Simulation summary

crystal; space group; theory; result
Sr2Bi2O2S3; C2/m; r2SCAN; bulk elastic modulus 49 GPa
MgTi2Ga2; P4/mbm; r2SCAN; ΔEf -0.4 eV atom⁻¹
Zr3RhGa3Ge2; P-62m; r2SCAN; Fermi-level density of states 0.58 per eV per atom
Ba2FeTe3; Pnma; r²SCAN+rVV10; "principal EFG component Vzz at the Fe site -13.3 ×10²¹ V/m²; ηQ(Fe) 0.28"
AlAu2La6; No. 71; r2SCAN; "average partial charge on lanthanum by Bader partitioning 0.89 e; average partial charge on gold by Bader partitioning -1.79 e; average partial charge on aluminum by Bader partitioning -1.73 e"
Rb5Br4Cl; No. 139; r²SCAN+rVV10; volume per atom 39 Å^3/atom
Al5Ir4Fe; No. 123; r2SCAN; "DOS at the Fermi level (SOC included) 0.15 per eV per atom; cohesive energy including spin-orbit coupling 5.68 eV atom⁻¹"
Al3SrSi; No. 107; r2SCAN; "principal EFG component Vzz at the Sr site 0.33 ×10²¹ V/m²; ηQ(Sr) 0.00; modulus of the strontium nuclear quadrupole coupling e²Qq/h 2.45 MHz; highest zero-field quadrupole resonance frequency of the Sr nuclei 0.408 MHz; principal EFG component Vzz at the Si site -0.01 ×10²¹ V/m²"
CaCs2Br4; No. 139; r²SCAN+rVV10; average electron effective mass 0.39 m0
NiTlIO6; No. 149; r2SCAN; ΔEf -0.7 eV atom⁻¹
ScPd14Te; P4/mmm; r2SCAN; "principal EFG component Vzz at the Sc site -1.11 ×10²¹ V/m²; ηQ(Sc) 0.00; modulus of the scandium nuclear quadrupole coupling e²Qq/h 5.93 MHz; highest zero-field quadrupole resonance frequency of the Sc nuclei 1.27 MHz; principal EFG component Vzz at the Te site -4.79 ×10²¹ V/m²; ηQ(Te) 0.00"
GaY5Se5; No. 12; r²SCAN+rVV10; "lightness (L*) 56; a* 1; CIE b* -4; CIELAB chroma C* 4"
C10H12MnN2O6; C2/c; HSE06; computed Eg 5.0 eV
K3Ce2ZrSe6; C2/m; r²SCAN+rVV10; "per-atom electron population of the occupied Se(4p) states 4.8; centre of gravity of the occupied Se 4p states with respect to the top of the valence band -3.41 eV"
CrFeLi4O6; No. 1; r²SCAN+U; largest sphere-integrated spin magnetisation 3.32 Bohr magnetons
PbAt2; No. 166; r²SCAN+rVV10; "per-atom electron population of the occupied Pb(6s) states 2.0; centre of gravity of the occupied Pb 6s states with respect to the top of the valence band -7.43 eV; per-atom electron population of the occupied Pb(6p) states 1.7; centre of gravity of the occupied Pb 6p states with respect to the top of the valence band -2.80 eV; per-atom electron population of the occupied At(6p) states 5.2; centre of gravity of the occupied At 6p states with respect to the top of the valence band -1.67 eV"